When KTe6U2 (space group Immm) is calculated with PBEsol+SOC, the magnetic moment per atom is 0.35 Bohr magnetons per atom.
When Br12OsS2 (space group C2/m) is calculated with vdW-DF-C09, the magnetic moment per atom is 0.13 Bohr magnetons per atom.